Computed values

| Crystal | Symmetry | Functional | Volume by a learned potential, on a structure that it relaxed and DFT didn't [Å³ per atom] | Formation energy by a learned potential, on a structure that it relaxed and DFT didn't [eV per atom] | Energy above rivals by a learned potential, on a structure that it relaxed and DFT didn't [meV per atom] |
|---|---|---|---|---|---|
| LiBaGe2 | P4/mmm | a learned potential, on a structure that the potential relaxed and DFT didn't | 30.75 | -0.216 | 366 |